First-principles data

At the RPBE//r2SCAN+rVV10 level, a neutral Ge atom on Si's site in clean Si(001)-2×1, strained by −3.0% in its plane (2.22 nm² cell) (remark: r2SCAN+rVV10 missed its lab check) shows an E(top layer) − E(layer 9) of -0.47 eV, a segregation energy from the ninth to the second atomic layer, negative if favourable of -0.04 eV, an E_seg(9→3), inter-row site, negative = favourable of -0.05 eV, an E_seg, 9th → 3rd layer, under a dimer row (negative if favorable) of 0.01 eV, an E_seg, 9th → 4th layer, between dimer rows (negative if favorable) of -0.05 eV and an E(layer 4, under a dimer row) − E(layer 9) of 0.02 eV.

At the BEEF-vdW on rescaled rev-vdW-DF2 geometries level, atomic O on the Si-terminated C54-TiSi2(111) surface (axes a < b < c, 1.5 O atoms/nm², most stable site) (remark: the same calculation in rev-vdW-DF2 missed its lab check on pure metals; the clean surface is partly reconstructed) shows an energy of adsorption per O atom from H₂O gas with release of H₂ gas (negative for an exothermic process) of -1.07 eV.

According to PBEsol on r2SCAN geometries, a single interstitial Mg atom in a-Al₂O₃ (defect charge +2, ensemble average over cells) (remark: not checked against measurements; a learned potential made the glass; a lower path may be missing) has an activation barrier for moving 10 Å from the ground-state site of 2.67 eV.

At the HSE06 hybrid DFT level, interstitial Se inside the layer in free-standing monolayer WSe2 (2H) under 2% biaxial compression (remark: the same atoms are lower as another defect; not checked against measurements) shows a formation energy in the neutral charge state (μ_Se from bulk Se) of 7.63 eV, a neutral defect formation energy (W-rich) of 8.58 eV and a neutral defect formation energy (Se-rich) of 7.63 eV.

At the HSE06 hybrid DFT level, the (Sn_Si–Al_Si) defect complex in Si (lowest-energy structure taken separately for each charge) (remark: the pair may not be bound) shows a relaxation volume of the defect with charge -1, electron chemical potential at the VBM of 16.5 Å³, a relaxation volume (charge state -1, electron reservoir at the CBM) of 19.3 Å³, a formation energy shift per percent of tensile biaxial (001) strain, q = -1, at E_F = E_V of -127 meV/%, a lowest slope of formation energy vs. tensile strain among defect orientations, uniaxial stress along [110], charge -1, Fermi level at the valence band maximum of -62 meV/% and a maximum strain derivative of the defect formation energy over orientations, uniaxial tension along [110], charge state -1, Fermi level at the VBM of -57 meV/%.

According to r2SCAN meta-GGA, the Σ19 (532)[-111] symmetric tilt grain boundary in bcc Nb (remark: may depend on the cell's size) has a nearest-neighbour Nb–Nb spacing (minimum) of 2.56 Å.

According to RPBE on rescaled rev-vdW-DF2 geometries, Si in place of one W atom 5.1 Å below the Si-terminated tetragonal WSi2(112) surface (remark: the same calculation in rev-vdW-DF2 missed its lab check on pure metals) has a Si-for-W substitution energy vs. solid silicon and tungsten of 3.48 eV.

At the rev-vdW-DF2 level, CHCC(CH)CHC(ads) → CHCCHC(ads) + CHC(ads) on Ru(101̄5) (remark: not checked against measurements) shows a reaction energy for separately adsorbed reactants and products of -0.87 eV.